First-principles data

Within r2SCAN+rVV10, HfCp(NMe2)3 adsorbed on hydroxylated wurtzite ZnO(0001), with 5.6 bridging OH per nm² (coverage 0.92 per nm², intact) (remark: partly dissociated, with a bond stretched by over 18%; the slab has an unscreened polarization field; a bond of the surface opens) is found to have a slab deformation energy of 1.96 eV, an adsorbate deformation energy of 3.28 eV, an adsorbate-slab interaction energy, excluding deformation energies of -7.60 eV and a ΔE_c,nl on adsorption (nonlocal dispersion term) of -0.94 eV.